formula; system; theory; remark; O K-edge XANES peak height (absolute cross section, peak 1 of 3) [Mb]; σ_peak (O K-edge, 2nd of 3 peaks) [Mb]; O K-edge XANES peak cross-section (peak 3 of 3) [Mb]
amorphous InGaZnO4 of low density (5.53 g/cm³); O atom (neighbours Zn at 1.87 Å (which has 3 O), Zn at 1.90 Å (4 O), In at 2.07 Å (4 O)), defect-free, quenched sample 8, 1 eV broadening, energy scale calibrated to ZnO's measured peak; r²SCAN with half a core hole; "not checked against measurements; a learned potential made the glass"; 0.98; 0.61; 0.60